DFT results

compound	space group	system	theory	remark	result	experiment
Ge2MgSe2Te	Immm, #71	-	DFT (r2SCAN)	-	density 5.356 g/cm3; average distance from each atom to its closest neighbor 2.836 Å; lattice parameter along the a axis 4.066 Å; cell parameter along the b axis 5.713 Å; lattice parameter c 12.15 Å; ⟨dNN⟩ (Ge site, 6-fold coordination) 2.883 Å	-
Ba2MgO2I2	I4/mmm, #139	-	DD-RSH-CAM+SOC	-	computed smallest direct gap 5.448 eV	-
MgCd2S3	P3m1, #156	under biaxial strain of +2.4% in the (0001) plane	HSE06@PBE	-	computed smallest direct gap 2.455 eV	-
In2Al2Sb3As	P-4m2, #115	-	DFT (r2SCAN)	-	E_form -0.28 eV per atom	-
ScPdGa	P-6m2	-	DFT-PBEsol	-	B0 112 GPa	-
Pb6CdTe7	I4/mmm, #139	-	hybrid DFT (HSE06)	-	lattice parameter along the a axis 4.583 Å; lattice parameter c 44.99 Å; density 7.903 g/cm3; average distance from each atom to its closest neighbor 3.147 Å	-
Be4Zn4S7Se	P3m1, #156	-	PET-OMat-S (machine-learned potential)	-	lowest ω_opt(Γ) (< 0 if imaginary) 40.07 1/cm; average κL at 300 K 18.18 W/(m K); in-plane (⊥ c) lattice thermal conductivity at 300 K 20.80 W/(m K); c-axis κ_lat at 300 K 12.92 W/(m K); Tr(κL)/3 at 300 K with zero isotopic mass variance 19.53 W/(m K)	-
VGa	Cmcm	-	DFT-PBEsol	without LO-TO splitting	maximum zone-center phonon frequency (no LO-TO splitting) 315 1/cm	-
Sr3BiO	Pm-3m, #221	-	hybrid DFT (HSE06)	-	E_form -1.53 eV per atom	-
Na3MnH6	R-3, #148	under biaxial strain of -2.4% in the (11-20) plane	hybrid DFT (HSE06)	-	lowest ω_opt(Γ) (< 0 if imaginary) 70.64 1/cm	-
ScBiSe	P4/nmm	-	DFT (LDA)	-	computed electronic band gap 0.00 eV	-
Ag2ZnSiO4	Pc	+3% biaxial strain in the (001) plane	DFT (r2SCAN)	-	lowest ω_opt(Γ) (< 0 if imaginary) 42.78 1/cm	-
Zn (zinc)	R-3m, #166	-	DFT-PBEsol	-	N(E) within ~0.2 eV of EF 0.283 states/eV per atom; mean magnitude of the group velocity on the Fermi surface 13.09 10⁵ m/s; Drude plasma energy ħω_p averaged over directions 10.21 eV; ħω_p,ab 9.889 eV; ħω_p,c 10.82 eV; ρ × λ (directional average) 6.987 10⁻¹⁶ Ω m²	Zn (P63/mmc): plasma energy 10 eV
Zr3Au	P4/mmm	on the lattice of Nb3Au	DFT (LDA)	-	N(E) within ~0.2 eV of EF 1.030 states/eV per atom; mean magnitude of the group velocity on the Fermi surface 3.612 10⁵ m/s	-
Ba2ScO4	I4/mmm, #139	-	DFT-PBEsol	without LO-TO splitting	maximum zone-center phonon frequency (no LO-TO splitting) 520 1/cm	-
CuAgHgSnSe4	I-4, #82	-	DFT (LDA)	-	average volume per atom 25.0 Å³ per atom	-